Relaxed structures from a DFT study of interstitial Ni at the perfect screw dislocation in GaP (F-43m)

They can include metastable forms and reference structures, such as a clean host or a free molecule. Learned potentials proposed many of the starting structures, and made any amorphous part.

The defect in the dipole's cell (Ga288NiP288, charge +2), relaxed in r2SCAN:
577
Lattice="20.4179 -18.8984 1.9269 19.8643 18.8984 -1.9277 0 0 15.4207" pbc="T T T"
Ga 28.947 9.832 -0.949
P 13.307 8.989 -0.717
P 26.708 9.086 -0.742
P 24.484 5.94 -0.556
Ga 13.301 6.629 -0.646
Ga 15.531 9.789 -0.574
Ga 22.23 9.864 -0.558
Ga 24.449 13.034 -0.585
P 17.792 5.89 -0.486
Ga 20.013 6.697 -0.474
P 20.005 9.059 -0.516
P 15.53 12.15 -0.539
P 22.223 12.228 -0.496
Ga 17.75 12.958 -0.458
Ga 17.818 3.532 -0.342
P 17.73 15.319 -0.312
Ga 19.941 16.138 -0.289
Ga 32.552 0.341 -0.015
Ga 39.152 0.388 0.02
P 19.871 18.494 -0.029
Ga 5.564 0.461 0.094
P 24.693 -3.525 0.386
Ga 13.569 -2.842 0.37
P 5.475 2.809 0.372
Ga 34.6 3.487 0.411
Ga 26.918 -2.735 0.485
Ga 28.827 0.311 0.614
P 32.38 2.662 0.574
Ga 7.699 3.558 0.611
Ga 11.346 -6.054 0.74
P 11.388 -3.734 0.661
P 7.7 5.929 0.715
P 29.226 -6.672 0.82
Ga 30.087 6.655 0.836
P 30.079 9.025 0.927
Ga 9.931 6.672 1.033
P 9.938 9.038 0.954
P 9.086 -6.705 1.065
P 27.847 5.904 1.101
Ga 31.453 -5.924 1.173
Ga 27.848 3.538 1.157
Ga 12.18 9.775 1.174
Ga 25.589 9.88 1.219
P 31.437 -3.54 1.271
P 12.233 2.681 1.296
P 14.435 5.859 1.324
P 25.589 12.248 1.296
Ga 6.765 -2.662 1.445
Ga 16.659 6.657 1.421
Ga 23.361 6.725 1.378
P 16.654 9.019 1.369
P 23.358 9.087 1.352
Ga 18.877 9.824 1.413
Ga 14.41 12.925 1.382
P 4.553 -3.498 1.513
Ga 33.676 -2.819 1.543
P 10.298 -0.551 1.503
P 25.622 2.759 1.498
Ga 14.447 3.496 1.471
P 21.138 5.919 1.459
P 18.869 12.186 1.464
Ga 21.089 12.994 1.455
P 18.942 2.742 1.62
Ga 21.155 3.558 1.601
P 21.059 15.354 1.612
Ga 12.434 0.356 1.847
Ga 25.548 0.395 1.848
P 33.595 -0.468 1.912
P 23.374 -0.394 1.925
Ga 2.197 0.423 1.922
Ga 19.016 0.388 1.899
P 16.813 -0.433 1.95
P 6.685 -0.322 2.002
Ga 35.814 0.361 1.957
P 19.227 -16.154 2.203
Ga 21.441 -15.335 2.217
P 21.325 -3.551 2.209
Ga 16.877 -2.792 2.194
P 14.665 -3.605 2.317
Ga 23.537 -2.74 2.252
P 35.741 2.711 2.293
Ga 4.362 3.588 2.311
P 21.418 -12.975 2.354
Ga 16.942 -12.244 2.395
Ga 23.64 -12.171 2.427
P 16.932 -9.881 2.448
Ga 19.156 -9.077 2.402
P 19.142 -6.715 2.355
Ga 14.676 -5.967 2.445
Ga 21.363 -5.911 2.362
P 14.716 -13.048 2.488
P 23.637 -9.806 2.458
P 25.865 -6.637 2.518
P 28.125 -3.481 2.541
Ga 10.192 -2.8 2.498
Ga 12.453 -9.118 2.646
Ga 25.862 -9.001 2.589
P 8.823 2.888 2.625
Ga 31.24 3.512 2.621
P 12.455 -6.76 2.664
Ga 28.107 -5.861 2.695
P 31.224 5.875 2.716
Ga 8.741 0.567 2.895
Ga 28.951 9.844 2.9
P 11.077 5.872 3.025
P 32.607 -6.77 3.091
Ga 7.962 -5.864 3.05
Ga 28.807 0.618 3.098
P 28.972 2.928 3.118
Ga 11.074 3.5 3.124
Ga 26.722 6.701 3.085
P 13.3 9.011 3.148
P 26.717 9.071 3.103
P 7.983 -3.486 3.215
Ga 13.305 6.646 3.216
Ga 30.343 -2.807 3.251
P 24.488 5.938 3.292
P 20.003 9.051 3.338
Ga 15.53 9.794 3.284
Ga 22.228 9.857 3.295
P 15.526 12.155 3.322
Ga 24.447 13.026 3.262
P 34.822 -3.615 3.446
Ga 24.501 3.581 3.421
P 17.785 5.878 3.369
Ga 20.008 6.69 3.38
P 22.222 12.22 3.356
Ga 17.747 12.961 3.401
Ga 3.407 -2.723 3.497
P 15.584 2.704 3.456
P 22.284 2.775 3.542
Ga 17.805 3.517 3.515
Ga 37.032 -2.795 3.56
P 17.722 15.323 3.551
Ga 19.934 16.142 3.572
P 3.266 -0.376 3.832
P 36.989 -0.437 3.821
P 26.759 -0.336 3.795
Ga 15.621 0.357 3.822
Ga 22.308 0.421 3.826
P 19.86 18.498 3.845
P 13.377 -0.457 3.92
P 20.126 -0.407 3.851
Ga 5.446 0.43 3.914
Ga 32.595 0.363 3.934
Ga 39.185 0.389 3.855
P 22.566 -16.12 4.123
P 17.999 -3.58 4.134
Ga 20.209 -2.764 4.109
Ga 18.096 -15.375 4.159
P 24.688 -3.501 4.238
Ga 13.518 -2.808 4.224
P 5.487 2.801 4.228
P 18.071 -13.014 4.303
Ga 20.293 -12.204 4.289
P 20.283 -9.841 4.332
P 22.497 -6.672 4.313
Ga 18.025 -5.941 4.277
Ga 26.905 -2.679 4.322
P 30.453 -0.555 4.282
Ga 34.609 3.5 4.278
P 24.76 -12.951 4.361
Ga 15.813 -9.107 4.391
Ga 22.508 -9.036 4.37
P 15.806 -6.746 4.359
Ga 24.722 -5.867 4.404
P 32.39 2.687 4.449
Ga 13.596 -12.262 4.458
Ga 26.984 -12.164 4.532
P 13.59 -9.907 4.529
P 26.985 -9.806 4.538
P 11.273 -3.51 4.496
Ga 7.689 3.676 4.507
Ga 11.296 -5.907 4.586
P 7.684 6.006 4.584
P 29.231 -6.7 4.678
Ga 30.079 6.681 4.703
Ga 29.221 -9.061 4.758
P 9.941 9.05 4.812
P 30.08 9.044 4.781
P 9.078 -6.683 4.922
Ga 9.936 6.686 4.887
Ga 31.492 -6.054 5.008
P 27.834 5.963 5.011
P 31.536 -3.733 5.09
Ga 27.817 3.612 5.108
Ga 12.178 9.789 5.057
Ga 25.583 9.878 5.061
P 25.576 12.239 5.148
P 12.221 2.633 5.182
P 14.43 5.84 5.18
Ga 23.361 6.72 5.231
P 16.654 9.014 5.223
P 23.356 9.082 5.204
Ga 14.406 12.926 5.248
Ga 6.784 -2.698 5.273
Ga 14.441 3.471 5.337
P 21.137 5.92 5.312
Ga 16.656 6.65 5.277
Ga 18.879 9.822 5.268
P 18.874 12.186 5.317
Ga 21.096 12.997 5.307
P 4.56 -3.512 5.361
Ga 33.721 -2.845 5.388
P 25.607 2.812 5.367
Ga 8.712 0.526 5.514
P 18.944 2.743 5.472
Ga 21.158 3.561 5.452
P 21.07 15.359 5.463
P 33.783 -0.49 5.73
Ga 19.003 0.387 5.731
Ga 25.636 0.464 5.675
P 6.575 -0.371 5.79
P 16.81 -0.438 5.75
P 23.44 -0.367 5.772
Ga 2.199 0.423 5.811
Ga 35.936 0.363 5.797
Ga 12.346 0.32 5.917
Ga 16.87 -2.794 6.036
P 19.232 -16.156 6.054
Ga 21.444 -15.34 6.068
P 14.66 -3.609 6.141
P 21.336 -3.538 6.07
Ga 23.548 -2.718 6.111
P 35.763 2.706 6.142
P 21.42 -12.979 6.208
P 19.147 -6.708 6.215
Ga 21.369 -5.901 6.22
Ga 4.361 3.589 6.151
Ga 16.945 -12.237 6.253
Ga 23.642 -12.173 6.283
P 16.936 -9.875 6.308
P 23.633 -9.812 6.312
Ga 19.159 -9.071 6.26
Ga 14.677 -5.969 6.287
P 14.721 -13.037 6.353
Ga 25.861 -9.023 6.438
P 25.852 -6.659 6.366
P 28.086 -3.518 6.36
P 8.818 2.765 6.414
Ga 12.454 -9.109 6.471
P 12.449 -6.75 6.461
Ga 28.084 -5.883 6.536
Ga 31.192 3.509 6.487
Ga 10.193 -2.893 6.564
P 30.438 -0.578 6.565
P 31.209 5.876 6.572
Ga 28.946 9.845 6.761
Ga 7.944 -5.877 6.915
Ga 30.336 -2.906 6.898
P 10.285 -0.568 6.908
P 11.064 5.868 6.875
Ga 26.692 6.772 6.948
P 32.597 -6.753 6.994
P 28.953 2.799 6.986
Ga 11.035 3.502 6.954
P 13.308 8.988 6.999
P 26.701 9.117 6.965
P 7.945 -3.513 7.099
Ga 13.302 6.629 7.068
Ga 15.532 9.789 7.14
Ga 22.235 9.863 7.15
Ga 24.453 13.03 7.121
P 17.795 5.89 7.226
P 24.479 5.952 7.155
Ga 20.017 6.696 7.236
P 20.009 9.058 7.195
P 15.531 12.15 7.177
P 22.225 12.226 7.213
P 34.812 -3.615 7.326
Ga 3.421 -2.716 7.346
P 15.612 2.711 7.318
Ga 24.491 3.594 7.298
Ga 17.751 12.957 7.255
Ga 37.022 -2.795 7.428
P 22.277 2.781 7.401
Ga 17.822 3.532 7.371
P 17.729 15.317 7.404
Ga 19.94 16.137 7.424
Ga 32.503 0.316 7.572
P 3.349 -0.365 7.696
P 20.111 -0.399 7.701
P 26.676 -0.381 7.655
P 36.972 -0.441 7.717
Ga 15.784 0.368 7.676
Ga 22.315 0.425 7.664
Ga 39.163 0.387 7.733
P 19.869 18.493 7.689
P 13.635 -0.482 7.759
Ga 5.565 0.461 7.806
Ga 28.794 0.564 7.804
P 22.563 -16.118 7.982
Ga 18.108 -15.369 8.014
P 17.989 -3.57 7.988
Ga 20.202 -2.756 7.962
Ga 20.297 -12.204 8.143
Ga 18.018 -5.934 8.132
P 24.691 -3.514 8.09
Ga 13.571 -2.839 8.082
P 5.476 2.809 8.083
Ga 34.591 3.473 8.115
P 18.078 -13.011 8.157
P 24.763 -12.948 8.219
P 20.286 -9.842 8.186
Ga 15.805 -9.1 8.248
Ga 22.509 -9.038 8.226
P 15.796 -6.736 8.215
P 22.498 -6.675 8.168
Ga 26.912 -2.707 8.178
Ga 13.582 -12.248 8.314
Ga 24.722 -5.875 8.256
P 32.366 2.636 8.266
Ga 7.699 3.56 8.322
Ga 26.982 -12.144 8.417
P 13.573 -9.88 8.384
P 26.986 -9.787 8.406
P 11.39 -3.73 8.372
P 7.701 5.932 8.426
P 29.222 -6.675 8.528
Ga 11.348 -6.048 8.45
Ga 29.227 -9.045 8.617
Ga 30.085 6.696 8.561
P 30.085 9.057 8.641
Ga 9.931 6.676 8.743
P 9.938 9.043 8.664
P 9.087 -6.694 8.774
P 27.824 6.028 8.843
Ga 31.443 -5.908 8.866
P 31.424 -3.52 8.95
Ga 27.83 3.705 8.905
Ga 12.177 9.791 8.882
Ga 25.587 9.892 8.936
P 12.233 2.683 9.007
P 14.436 5.86 9.036
P 25.589 12.257 9.009
Ga 16.661 6.658 9.132
Ga 23.361 6.732 9.093
P 16.656 9.02 9.082
P 23.359 9.094 9.065
Ga 18.88 9.825 9.124
Ga 14.402 12.941 9.091
P 4.556 -3.501 9.222
Ga 33.669 -2.806 9.238
Ga 6.767 -2.662 9.154
P 10.298 -0.549 9.213
P 25.635 2.808 9.214
Ga 14.448 3.497 9.183
P 21.14 5.922 9.173
P 18.87 12.186 9.176
Ga 21.091 12.993 9.165
P 18.947 2.744 9.334
Ga 21.16 3.562 9.315
P 21.059 15.353 9.323
P 33.549 -0.459 9.553
P 23.414 -0.372 9.632
Ga 2.196 0.422 9.636
Ga 12.434 0.358 9.559
Ga 19.023 0.391 9.621
Ga 25.596 0.441 9.557
Ga 35.784 0.357 9.639
P 16.818 -0.429 9.667
P 6.686 -0.322 9.714
P 19.233 -16.155 9.912
Ga 21.444 -15.335 9.927
P 21.337 -3.54 9.919
Ga 16.882 -2.788 9.907
P 14.669 -3.599 10.028
Ga 23.551 -2.722 9.962
P 35.74 2.707 9.993
Ga 4.362 3.588 10.021
P 21.419 -12.974 10.065
Ga 16.94 -12.247 10.104
Ga 23.64 -12.17 10.138
Ga 19.157 -9.075 10.113
P 19.147 -6.711 10.065
Ga 21.368 -5.902 10.072
P 14.713 -13.055 10.195
P 16.933 -9.882 10.158
P 23.636 -9.805 10.168
P 25.861 -6.637 10.225
Ga 14.681 -5.96 10.157
P 28.107 -3.487 10.225
Ga 10.194 -2.797 10.209
Ga 25.86 -9 10.298
Ga 28.909 0.613 10.342
P 8.823 2.89 10.335
Ga 31.235 3.512 10.314
Ga 12.461 -9.103 10.359
P 12.46 -6.748 10.375
Ga 28.098 -5.861 10.399
P 31.229 5.878 10.418
Ga 8.741 0.568 10.606
Ga 28.953 9.856 10.62
P 11.077 5.875 10.735
P 32.598 -6.748 10.794
Ga 7.964 -5.859 10.763
P 28.974 2.915 10.768
Ga 11.074 3.502 10.835
Ga 26.71 6.748 10.827
P 26.712 9.106 10.834
P 7.984 -3.482 10.926
Ga 30.306 -2.767 10.902
Ga 13.304 6.653 10.924
P 13.298 9.02 10.854
P 24.486 5.954 11.012
Ga 15.528 9.802 10.992
Ga 22.228 9.859 11.009
P 15.521 12.164 11.029
Ga 24.447 13.027 10.977
Ga 24.506 3.594 11.133
P 17.786 5.88 11.081
Ga 20.008 6.691 11.092
P 20.004 9.053 11.05
P 22.222 12.221 11.069
Ga 17.743 12.966 11.11
P 34.804 -3.597 11.156
Ga 3.408 -2.726 11.207
P 15.584 2.705 11.167
Ga 17.805 3.518 11.226
Ga 37.019 -2.789 11.269
P 22.292 2.78 11.258
P 17.715 15.328 11.258
Ga 19.928 16.143 11.281
P 3.266 -0.378 11.545
P 36.953 -0.433 11.523
P 26.891 -0.291 11.457
Ga 15.621 0.358 11.534
Ga 22.35 0.425 11.544
P 13.376 -0.455 11.632
P 20.156 -0.4 11.567
Ga 32.556 0.349 11.611
Ga 5.445 0.429 11.625
Ga 39.159 0.387 11.563
P 19.847 18.499 11.551
P 30.397 -0.504 11.698
P 22.566 -16.121 11.835
P 18.009 -3.575 11.845
Ga 20.22 -2.758 11.821
Ga 18.095 -15.378 11.865
P 24.709 -3.484 11.945
Ga 13.52 -2.806 11.936
P 5.487 2.801 11.939
P 18.071 -13.015 12.012
Ga 20.293 -12.203 11.999
P 20.285 -9.838 12.042
P 22.505 -6.664 12.023
Ga 18.03 -5.937 11.988
Ga 26.927 -2.642 12.013
Ga 34.612 3.499 11.977
P 24.761 -12.949 12.071
Ga 15.817 -9.105 12.101
Ga 22.511 -9.031 12.081
P 15.811 -6.743 12.069
Ga 24.732 -5.854 12.113
P 32.404 2.681 12.128
Ga 13.598 -12.26 12.165
Ga 26.985 -12.161 12.243
P 13.594 -9.904 12.238
P 26.986 -9.801 12.247
P 11.274 -3.506 12.208
Ga 7.688 3.677 12.217
Ga 11.299 -5.901 12.299
P 7.684 6.008 12.294
P 29.231 -6.689 12.383
Ga 30.09 6.671 12.412
Ga 29.222 -9.052 12.468
P 30.083 9.037 12.492
P 9.941 9.055 12.521
P 9.08 -6.673 12.637
Ga 9.936 6.69 12.597
Ga 31.486 -6.015 12.711
P 27.849 5.94 12.712
P 31.511 -3.686 12.768
Ga 27.848 3.577 12.782
Ga 12.176 9.801 12.762
Ga 25.58 9.884 12.791
P 12.22 2.634 12.891
P 14.429 5.842 12.887
Ga 23.358 6.722 12.948
P 16.653 9.017 12.931
P 23.354 9.085 12.921
P 25.574 12.244 12.869
Ga 6.785 -2.698 12.984
Ga 14.439 3.472 13.046
P 21.135 5.921 13.026
Ga 16.654 6.652 12.985
Ga 18.877 9.824 12.977
P 18.872 12.188 13.025
Ga 14.402 12.936 12.956
Ga 21.094 12.998 13.018
P 4.561 -3.512 13.073
Ga 33.698 -2.817 13.1
P 25.627 2.816 13.074
Ga 8.712 0.526 13.224
P 18.944 2.743 13.182
Ga 21.158 3.561 13.162
P 21.068 15.361 13.171
Ni 29.46 0.582 13.339
Ga 19.009 0.387 13.437
Ga 25.744 0.47 13.365
P 33.72 -0.464 13.457
P 6.576 -0.371 13.5
P 16.814 -0.438 13.458
P 23.515 -0.357 13.485
Ga 2.19 0.422 13.52
Ga 35.891 0.36 13.506
Ga 12.343 0.32 13.628
Ga 16.872 -2.794 13.745
P 19.225 -16.156 13.763
Ga 21.439 -15.341 13.778
P 21.35 -3.532 13.781
Ga 23.568 -2.713 13.821
P 21.419 -12.979 13.918
P 19.153 -6.704 13.925
Ga 21.375 -5.897 13.93
P 14.662 -3.609 13.851
P 35.755 2.708 13.852
Ga 4.358 3.588 13.861
Ga 16.946 -12.236 13.963
Ga 23.641 -12.173 13.993
P 16.938 -9.873 14.018
P 23.635 -9.81 14.022
Ga 19.162 -9.069 13.971
Ga 14.678 -5.97 13.996
P 14.724 -13.038 14.059
Ga 25.863 -9.02 14.148
P 25.858 -6.654 14.076
P 28.095 -3.503 14.069
P 8.818 2.765 14.124
Ga 12.456 -9.112 14.18
P 12.45 -6.752 14.171
Ga 28.089 -5.871 14.245
Ga 31.216 3.452 14.158
Ga 10.192 -2.893 14.276
P 31.213 5.835 14.274
Ga 7.943 -5.876 14.631
Ga 30.347 -2.912 14.621
P 10.283 -0.568 14.62
P 29.029 2.555 14.563
P 11.063 5.869 14.584
P 32.591 -6.737 14.698
Ga 11.035 3.502 14.663
Ga 26.708 6.731 14.659
P 7.944 -3.512 14.812
P 30.493 -0.599 14.769
P 34.803 -3.603 15.031
P 15.609 2.71 15.026
Ga 24.494 3.579 15.005
Ga 37.015 -2.79 15.137
Ga 3.419 -2.715 15.057
P 22.277 2.776 15.109
P 3.347 -0.364 15.403
P 20.119 -0.4 15.402
P 26.703 -0.409 15.417
P 36.955 -0.435 15.425
Ga 15.781 0.367 15.381
Ga 22.328 0.418 15.358
P 13.633 -0.484 15.466
P 22.56 -16.118 15.692
Ga 18.1 -15.371 15.725
P 17.989 -3.572 15.696
Ga 20.203 -2.758 15.669
Ga 18.017 -5.936 15.842
P 18.076 -13.012 15.867
P 24.762 -12.948 15.929
Ga 20.296 -12.205 15.853
P 20.286 -9.843 15.897
Ga 22.509 -9.041 15.936
P 15.794 -6.74 15.925
P 22.497 -6.679 15.879
Ga 13.579 -12.262 16.022
Ga 15.803 -9.105 15.958
Ga 24.722 -5.884 15.969
Ga 26.981 -12.144 16.127
P 13.571 -9.892 16.092
P 26.986 -9.787 16.116
Ga 29.227 -9.043 16.328
